Simulation summary

rev-vdW-DF2 gives MeOH adsorbed on bare Ir(111) (coverage 0.98 per nm², intact) a shortest O(adsorbate)-Ir(surface) bond length of 2.26 angstrom.